Calculated properties

At the HSE06+D3(BJ) level, Bi4Se3SI4 (Pm, No. 6) shows a calculated band gap of 2.3 eV. According to WC, Sc2TiSiO7 (Cm) has a calculated band gap of 4.3 eV. At the HSE level, a (100) film of HfO2 (about 7 Å thick) shows a calculated band gap of 5.3 eV. At the GGA-PBE level, the (100) surface of HfSi2 (Fddd) (5.0 Å film) shows a calculated band gap of 0.0 eV. Experimentally, bulk HfSi2 (Cmcm) has a band gap of 0 eV (metallic, no gap). According to HSEsol, a slab model of the (001) surface of SiO2 (ca. 9 Å thick) has a calculated band gap of 5.2 eV. At the r²SCAN level, a (001)-oriented Li4RhH4 surface (I4/m, No. 87) (8.1 Å thick) shows a calculated band gap of 0.0 eV. At the GGA-PBEsol level, the (11-20) surface of WMoN2 (P-6m2) (4.3 Å film) shows a calculated band gap of 0.0 eV. At the HSE06@PBE level, a (110)-oriented cubic BN surface (5.1 Å thick) shows a calculated band gap of 4.1 eV. When bulk BN (cubic, F-43m) is measured, the band gap is 6.4 eV.